Computed values

Compound; Symmetry; System; Method; Remark; Surface energy γ [J m-2]
MgHg2S3; Imm2; (010) surface, 6.1 Å film; r²SCAN; -; 0.31
Ba2HfSe4 (1 0 0); I4/mmm; 7.7 Å slab; HISS; doubtful: it includes the strain energy of another functional's geometry; 0.48
HfCoAl (10-10); P-62m; 11.8 Å slab; GGA-PBEsol; -; 2.43
CaPtZn3 (1 1 0); Cmcm; 10.3 Å slab; GGA-PBEsol; -; 1.05
HfZrRuRh (1 1 0); F-43m; 4.6 Å slab; HSE; doubtful: it includes the strain energy of another functional's geometry; 1.80
PdZnF6 (11-20); R-3; 5.0 Å slab; WC; -; 0.75
Mg4AgCu (1 0 0); I422; 6.5 Å slab; LDA; doubtful: it includes the strain energy of another functional's geometry; 1.09
Heusler MnPd2In (1 1 0); -; 4.5 Å slab; SevenNet-0 (machine-learned potential); -; 0.94
Ba3CrN3; P63/m; (0001) surface, 5.4 Å film; SevenNet-0 (machine-learned potential); -; 0.21
L-Mg2NF (0 0 1); -; 5.0 Å slab; GGA-PBEsol; -; 0.93
Co5PdNi6 (0 1 0); Cmmm; 10.4 Å slab; GGA-PBEsol; -; 2.93
Ti2PtAl3; Cmmm; (100) surface, 9.5 Å film; r2SCAN+SOC; doubtful: it includes the strain energy of another functional's geometry; 2.04